Computed values

Q: What does hybrid DFT (HSE06) give for Rh on Ti's site in tetragonal SrTiO3 (I4/mcm) (net spin 2 μB at charge +1 and 1 μB at charge 0) (remark: depends on the cell's size; may include a distortion of the host itself)?
A: The (+1/0) CTL above the VBM is 0.95 eV and the donor ionization energy (+1/0) is 2.41 eV.

Q: What does DD-r²SCAN give for the lutetium-indium pair (Lu_Hf–In_Hf) in monoclinic HfO2 (net magnetization 1 μB (q = -1), 0 μB (q = -2), metastable geometry for q = -2) (remark: one charge is never the lowest (negative U); the pair isn't bound at some charges)?
A: The (−1/−2) CTL above the VBM is 1.48 eV and the (−1/−2) CTL below the CBM is 5.10 eV.

Task: estimate the G0W0@r²SCAN + r²SCAN relaxation energies result for interstitial gold in ordered Hf0.5Zr0.5O2 (P21) (ordered phase of the alloy) (remark: a lower state may be missing; spin-orbit coupling matters here, and is left out; less sure for a partly filled d or f shell; the carriers may be the host's own; an unsure finite-size correction; a charge may not be stable; the host's gap may be too narrow; not converged with the cell's size; not checked against measurements).
Answer: (+4/+3) CTL above the VBM 0.02 eV

Task: estimate the DFT (r2SCAN) result for the tellurium-silicon pair (Te_P–Si_Ga) in zincblende GaP (lowest-energy structure taken separately for each charge) (remark: the pair may not be bound; not checked against measurements).
Answer: (+2/0) CTL above the VBM 1.20 eV, ∂(ε(+2/0) − E_VBM)/∂P -8 meV/GPa and pressure derivative of the (+2/0) level depth below the conduction-band minimum -11 meV/GPa

Q: What does DFT (r2SCAN) give for the fluorine-chlorine pair (F_O–Cl_O) in corundum (Al2O3) (lowest-energy structure taken separately for each charge) (remark: its two charges lie on unlike sites or axes; not checked against measurements)?
A: The (0/−2) CTL above the VBM is 6.86 eV, the ∂(ε(0/-2) − E_VBM)/∂P is 29 meV/GPa and the pressure derivative of the (0/-2) level depth below the conduction-band minimum is 21 meV/GPa.

Q: What does hybrid DFT (HSE06) give for Ba on Al's site in ScAl7N8 (Cm) (an ordered alloy, on the 2a site with 4 N neighbours at a mean 1.91 Å) (remark: a lower state may be missing; the host's gap may be too narrow; not checked against measurements)?
A: The (+2/+1) CTL above the VBM is 0.53 eV, the (+2/+1) CTL below the CBM is 4.82 eV, the (+1/0) CTL above the VBM is 0.86 eV, the donor ionization energy (+1/0) is 4.48 eV, the acceptor ionization energy (0/−1) is 1.43 eV and the (0/−1) CTL below the CBM is 3.92 eV.

Task: estimate the hybrid DFT (HSE06) result for vanadium incorporated on the aluminum sublattice in rhombohedral LaAlO3 (R-3c) (total spin moment of 1 μB in the +1 charge state and 2 μB in the 0 charge state).
Answer: (+1/0) CTL above the VBM 2.71 eV and donor ionization energy (+1/0) 2.75 eV

Q: What does G0W0@r²SCAN + r²SCAN relaxation energies give for B on O's site in rutile GeO2 (P42/mnm) (remark: the host's gap may be too narrow; not converged with the cell's size; not checked against measurements)?
A: The (+3/+1) CTL above the VBM is 3.32 eV.

Q: What does DD-r²SCAN give for chromium incorporated on the tin sublattice in rutile SnO2 (P42/mnm) (total spin moment of 2 μB in the 0 charge state and 3 μB in the -1 charge state)?
A: The acceptor ionization energy (0/−1) is 1.82 eV and the (0/−1) CTL below the CBM is 2.17 eV.

Q: What does hybrid DFT (HSE06) give for Ag_Mo point defect in suspended monolayer 2H-MoTe2 (remark: the defect holds the carrier little better than the perfect sheet does; such values missed their lab check)?
A: The (−1/−2) CTL above the VBM is 1.66 eV, the (−1/−2) CTL below the CBM is -0.09 eV and the vacuum-referenced (-1/-2) charge transition level is -3.55 eV.

Q: What does DFT (r2SCAN) give for O on F's site next to a vacancy of F in CaF2 (Fm-3m) (in its lowest form at each charge) (remark: not checked against measurements)?
A: The (+1/0) CTL above the VBM is 2.56 eV, the ∂(ε(+1/0) − E_VBM)/∂P is -11 meV/GPa and the pressure derivative of the (+1/0) level depth below the conduction-band minimum is 78 meV/GPa.

Q: What does HSE06 + a hydrogenic model with r²SCAN's band mass give for zirconium incorporated on the bismuth sublattice in paraguanajuatite (Bi2Se3) (remark: spin-orbit coupling matters here, and is left out; less sure for a partly filled d or f shell; this method missed its lab check)?
A: The (+1/0) CTL above the VBM is 0.84 eV and the donor ionization energy (+1/0) is 0.00 eV.

Q: What does DFT (r2SCAN) give for the vacancy-beryllium pair (Vac_As–Be_Al) in zincblende AlAs (F-43m) (lowest-energy structure taken separately for each charge) (remark: not checked against measurements)?
A: The (+2/0) CTL above the VBM is 0.40 eV, the ∂(ε(+2/0) − E_VBM)/∂P is -88 meV/GPa and the pressure derivative of the (+2/0) level depth below the conduction-band minimum is 68 meV/GPa.

Q: What does HISS give for magnesium incorporated on the scandium sublattice in cubic Sc2O3 (Sc site with O coordination number 6 and average bond distance 2.12 Å, supercell moment 1 μB for charge 0, 0 μB for charge -1, metastable atomic arrangement for charge 0) (remark: the same atoms are lower as another defect; the host itself traps this carrier about as well; this method missed its lab check)?
A: The acceptor ionization energy (0/−1) is 1.12 eV and the (0/−1) CTL below the CBM is 5.53 eV.

Q: What does DD-r²SCAN give for cobalt incorporated on the yttrium sublattice in cubic Y2O3 (Y site with O coordination number 6 and average bond distance 2.28 Å, supercell moment 3 μB for charge +1, 4 μB for charge 0, metastable atomic arrangement for charge +1) (remark: the same atoms are lower as another defect)?
A: The (+1/0) CTL above the VBM is 1.03 eV and the donor ionization energy (+1/0) is 5.79 eV.

Q: What does DFT (r2SCAN) give for the yttrium-boron pair (Y_Al–B_Al) in w-AlN (lowest-energy structure taken separately for each charge) (remark: not checked against measurements)?
A: The (+1/0) CTL above the VBM is 0.41 eV, the ∂(ε(+1/0) − E_VBM)/∂P is -16 meV/GPa and the pressure derivative of the (+1/0) level depth below the conduction-band minimum is 58 meV/GPa.

Task: estimate the HISS result for vanadium incorporated on the silicon sublattice adjacent to gallium incorporated on the silicon sublattice in 4H-SiC (P63mc) (hk configuration on Si sites, total magnetic moment 1 μ_B for q = -1 and 2 μ_B for q = -2) (remark: the pair isn't bound at some charges; this method missed its lab check).
Answer: (−1/−2) CTL above the VBM 2.61 eV and (−1/−2) CTL below the CBM 1.07 eV

Q: What does hybrid DFT (HSE06) give for the hydrogen-vacancy pair (H_i–Vac_Ga) in β-Ga2O3 (on Ga bonded to 4 O at 1.84 Å on average, magnetization 2 μB per cell at charge +2 and 1 μB per cell at charge +1) (remark: the same atoms are lower as another defect)?
A: The (+2/+1) CTL above the VBM is 1.09 eV and the (+2/+1) CTL below the CBM is 3.12 eV.

Q: What does DD-r²SCAN give for the gold-aluminum pair (Au_Si–Al_Si) in diamond cubic Si (lowest-energy structure taken separately for each charge) (remark: the spin is unsure)?
A: The (+1/0) CTL above the VBM is 0.15 eV, the ∂(ε(+1/0) − E_VBM)/∂P is 0 meV/GPa and the pressure derivative of the (+1/0) level depth below the conduction-band minimum is -17 meV/GPa.

Q: What does r²SCAN with HSE06 band edges give for Ag on B's site in zinc-blende BP (F-43m) (remark: less sure for a partly filled d or f shell)?
A: The (+1/0) CTL above the VBM is 0.68 eV, the donor ionization energy (+1/0) is 1.28 eV, the acceptor ionization energy (0/−1) is 1.23 eV and the (0/−1) CTL below the CBM is 0.74 eV.

Q: What does r²SCAN with HSE06 band edges give for ruthenium incorporated on the aluminum sublattice in tetragonal ordered In0.5Al0.5P (P-4m2) (remark: less sure for a partly filled d or f shell)?
A: The (+1/0) CTL above the VBM is 0.89 eV, the donor ionization energy (+1/0) is 1.38 eV, the acceptor ionization energy (0/−1) is 1.45 eV and the (0/−1) CTL below the CBM is 0.81 eV.

Q: What does hybrid DFT (HSE06) give for rhenium incorporated on the yttrium sublattice in YAG (Y3Al5O12) (Ia-3d) (remark: spin-orbit coupling matters here, and is left out; less sure for a partly filled d or f shell; the host's gap may be too narrow)?
A: The acceptor ionization energy (0/−1) is 4.82 eV, the (0/−1) CTL below the CBM is 1.47 eV, the (−1/−2) CTL above the VBM is 5.78 eV and the (−1/−2) CTL below the CBM is 0.50 eV.

Task: estimate the hybrid DFT (HSE06) result for gadolinium incorporated on the zirconium sublattice in monoclinic ZrO2 (P21/c) (remark: the host's gap may be too narrow; not checked against measurements; 4f levels left out).
Answer: (+1/−1) CTL above the VBM 0.90 eV and (+1/−1) CTL below the CBM 4.39 eV

Task: estimate the G0W0@r²SCAN + r²SCAN relaxation energies result for cerium incorporated on the aluminum sublattice in MgAl2O4 spinel (remark: less sure for a partly filled d or f shell; the host's gap may be too narrow; not converged with the cell's size; not checked against measurements).
Answer: (+1/0) CTL above the VBM 4.49 eV

Task: estimate the r²SCAN+rVV10 on r²SCAN geometries result for one excess Co atom in amorphous Si-rich silicon nitride (SiN) hydrogenated to 13 at.% H (mean over the most stable site of each cell) (remark: not checked against measurements; the glass is a bond-switching model).
Answer: (+1/−1) CTL above the VBM 1.00 eV

Q: What does DFT (r2SCAN) give for the vacancy-titanium pair (Vac_N–Ti_Si) in β-Si3N4 (lowest-energy structure taken separately for each charge) (remark: not checked against measurements)?
A: The (+1/0) CTL above the VBM is 1.32 eV, the ∂(ε(+1/0) − E_VBM)/∂P is 5 meV/GPa and the pressure derivative of the (+1/0) level depth below the conduction-band minimum is 10 meV/GPa.

Task: estimate the hybrid DFT (HSE06) result for interstitial platinum in rhombohedral YOF (R-3m) (remark: a lower state may be missing; spin-orbit coupling matters here, and is left out; less sure for a partly filled d or f shell; the host's gap may be too narrow; this method missed its lab check).
Answer: (+4/+2) CTL above the VBM 1.76 eV, (+4/+2) CTL below the CBM 4.88 eV, (+2/0) CTL above the VBM 3.11 eV and (+2/0) CTL below the CBM 3.53 eV

Q: What does DFT (r2SCAN) give for interstitial fluorine in cubic In2O3 (total spin moment of 1 μB in the 0 charge state and 0 μB in the -1 charge state) (remark: this method missed its lab check)?
A: The acceptor ionization energy (0/−1) is 0.30 eV and the (0/−1) CTL below the CBM is 1.37 eV.

Q: What does DD-RSH-CAM give for interstitial silver in fluorite CeO2 (remark: a lower state may be missing; less sure for a partly filled d or f shell; r2SCAN misplaces the host's 4f levels; a charge may not be stable; this method missed its lab check)?
A: The (+3/+2) CTL above the VBM is 1.12 eV, the (+3/+2) CTL below the CBM is 4.02 eV, the (+2/+1) CTL above the VBM is 1.19 eV and the (+2/+1) CTL below the CBM is 3.94 eV.

Task: estimate the DFT (r2SCAN) result for the hydrogen-vacancy pair (H_i–Vac_Si) in low quartz (SiO2) (net magnetization 1 μB (q = -2), 0 μB (q = -3), metastable geometry for q = -3) (remark: one charge is never the lowest (negative U); an unsure charge correction; this method missed its lab check).
Answer: (−2/−3) CTL above the VBM 4.53 eV and (−2/−3) CTL below the CBM 2.07 eV

Q: What does r²SCAN with HSE06 band edges + a polaron self-interaction correction give for interstitial palladium in tetragonal perovskite BaTiO3 (remark: the perfect host is probably unstable at 0 K; a lower state may be missing; less sure for a partly filled d or f shell; the host's gap is unsure)?
A: The (+2/+1) CTL above the VBM is 2.75 eV and the (+2/+1) CTL below the CBM is 0.56 eV.

Task: estimate the hybrid DFT (HSE06) result for nitrogen incorporated on the oxygen sublattice in bixbyite La2O3 (remark: r2SCAN misplaces the host's 4f levels; an unsure finite-size correction; the carriers may be the host's own; a charge may not be stable; the host's gap may be too narrow; not checked against measurements).
Answer: (+5/+4) CTL above the VBM 0.40 eV and (+5/+4) CTL below the CBM 4.54 eV